Calculations on a surface Al atom (bonded to 6 Ni and 4 Al, and to O of the adsorbate; 0.1 Å above the adsorbate-free surface's top heavy atom) beside intact adsorbed H2O2 on bare NiAl(110) (coverage 1.08 per nm²) with r²SCAN ΔSCF on r²SCAN+rVV10 geometries (remark: its lab check passed, but had no case like this; at best metastable, as a reacted form is lower) yield an aluminum 2p3/2 core-electron binding energy shift (ΔCEBE) from the same level in the substrate of 0.33 eV, a ΔBE_initial(Al 2p3/2) vs. substrate peak of 0.44 eV and a screening component of the substrate-referenced aluminum 2p3/2 binding-energy shift of -0.11 eV.

With r²SCAN ΔSCF on r²SCAN+rVV10 geometries, we obtain for a Si atom (bonded to 2 Cl, and to 2 Si of the surface) of intact adsorbed SiCl2 on bare Si(100) slab with p(2×2) dimer buckling (at a coverage of 0.85/nm²) (remark: not checked against measurements; at best metastable, as a reacted form is lower) a ΔE_B(Si 2p3/2) relative to Si bound to 2 Cl in SiCl2(g) of -3.13 eV, a Si 2p3/2 XPS shift due to initial-state effects, relative to Si with 2 bonded Cl neighbors in SiCl2 vapor of 0.07 eV and a core-hole screening part of the Si 2p3/2 CLS relative to Si coordinated to 2 Cl in an isolated SiCl2 molecule of -3.20 eV.

Calculations on an O atom (bonded to 2 In, 1 Ga and 1 Zn at 1.86 to 2.41 Å) in a-InGaZnO4 (low density, 5.24 g/cc) (non-defective cell, melt-quench realization 7) with HSE06 on r²SCAN geometries (remark: such values missed their lab check; a learned potential made the glass) yield a ¹⁷O quadrupole coupling C_Q (eQV_zz/h) of 3.14 MHz.

With ωB97M-V//r²SCAN+rVV10, we obtain for Mn2(CO)10/hydroxylated α-Al2O3(0001), bridging OH density 15.3 nm⁻² (undissociated, 0.73 molecules/nm²) (remark: not checked against measurements) an adsorption energy (negative if bound) of -0.67 eV.

With r²SCAN ΔSCF on r²SCAN+rVV10 geometries, we obtain for a C atom (in C11H25HfN3; bonded to H, 2 C and Hf; one of 5 alike) of reacted HfCp(NMe2)3 (turned into C11H25HfN3 (with H2 from the slab, on O)) on α-quartz SiO2(0001) with a geminal silanol density of 9.7 nm⁻² (at a coverage of 0.70/nm²) (remark: not checked against measurements; other products may be lower) a C 1s XPS chemical shift vs. C bonded to H, 2 C and Hf in the free HfCp(NMe2)3 molecule of 1.03 eV, an initial-state part of the C 1s shift (relative to C bonded to H, 2 C and Hf in gaseous HfCp(NMe2)3) of 1.65 eV and a final-state (screening) part of the C 1s shift (relative to C bonded to H, 2 C and Hf in gaseous HfCp(NMe2)3) of -0.62 eV.

Calculations on randomly distributed Ni vacancies in NiSi (No. 62) (6.2 defects per 100 lattice sites, i.e. 12% of the Ni sublattice, static lattice, directionally averaged) with PBEsol + Kubo-Greenwood (remark: not checked against measurements; a cell changed shape, which a film might not allow) yield a residual (zero-temperature) resistivity of 57.1 uOhm cm and a ρ_res/c (c = defect concentration) of 9.1 μΩ cm per % of sites.

With PBE0-D3(BJ) on r²SCAN+rVV10 geometries, we obtain for the reaction Si-N + NH3 → Si-NH2 + H-N of one molecule with one Si-N bond in silicon-rich hydrogenated amorphous silicon nitride (SiN:H) with 13% H (modelled as Si52N56H16) (mean over 3 typical bonds) (remark: barely checked against measurements; the glass is a bond-switching model; probably about 0.2 eV too low, to judge by coupled cluster on molecules; many such bonds gave no path; at some sites the attacked bond doesn't fully break; at some sites it includes a lasting rearrangement of the glass; at some sites a higher saddle may lie on the way) an energy of the transition state with respect to the separated reactants (free molecule and glass) of 2.39 eV.

Calculations on AlN (No. 186) (wurtzite phase, under pure shear stress on the (10-10) plane in the [0001] direction) with r2SCAN (remark: past the first instability in r2SCAN) yield a volumetric strain at a shear strain of 28% of -1.4 %, a volumetric strain at a shear strain of 31.5% of -2.4 %, a volumetric strain at a shear strain of 32.4% of -2.7 % and a volumetric strain at a shear strain of 33.2% of -3.5 %.

Calculations on the aqueous cleavage of the Si-N bond of Si(NH2)(OH)2-NH2 (a cluster model of silicon nitride) by HF with H3O⁺ (3 further explicit waters, etchant at 1 mol/L, its parts already together, associative path) with ωB97M-V/C-PCM//B3LYP-D4 (remark: this method missed its lab check; ωB97M-V's Si-N barriers are far below those from measured etch rates) yield an effective activation Gibbs energy at 25 °C (maximum rise above the lowest preceding minimum, reactants included) of 47.2 kJ/mol and a decadic logarithm of the Eyring–Polanyi rate per bond in s⁻¹ at 25 °C with the pre-formed etchant complex at 1 mol dm⁻³ of 4.5.

With ωB97M-V/SMD//B3LYP-D4, we obtain for Si-O hydrolysis aided by F⁻ (aqueous, SiO2 modeled as the cluster Si(OH)3-OSiH3) (associative pathway, 3 additional explicit waters, etchant concentration 1 mol/L) (remark: this method missed its lab check) a gas-phase electronic energy term in the Gibbs free energy barrier ΔG‡ at 25 °C of -61.7 kJ/mol, a contribution of implicit solvation to the free energy of activation at 25 °C of 51.4 kJ/mol, a zero-point vibrational energy (ZPVE) contribution to the Gibbs energy of activation at 25 °C of 16.1 kJ/mol, a thermal enthalpy contribution to the Gibbs free energy of activation at 25 °C of -5.9 kJ/mol and an entropic component of the activation free energy (−TΔS, 25 °C) of 67.9 kJ/mol.

Calculations on a freestanding Hf0.5Zr0.5O2 membrane with (111) faces and 5 cation layers, derived from the polar oIII polymorph (Pca2_1) (polarization along the c axis, alternating Hf/Zr layers, per 45 Å² surface cell: 2 adsorbed H2O per side, 1 H⁺ moved from the positive to the negative side) with one-shot HSE06 on r²SCAN+rVV10 orbitals and geometries (remark: not checked against measurements; sensitive to the arrangement of H; the k-mesh can miss a band edge) yield an ionization potential of the positively poled surface of 7.02 eV, an ionisation energy at the polarisation's negative face of 7.08 eV, a P+ surface electron affinity of 1.24 eV, an electron affinity of the negative polar surface of 1.30 eV and a calculated VBM–CBM gap (counting any surface states) of 5.78 eV.

Calculations on a free-standing (100) film of 6 cation layers cut from monoclinic (P21/c) HfO2 (in-plane lattice relaxed, with areas as cut, bare) with HSE06 on r²SCAN+rVV10 geometries (remark: not checked against measurements; the k-mesh can miss a band edge) yield an EA (bulk band edge, mean of both faces) of 3.02 eV.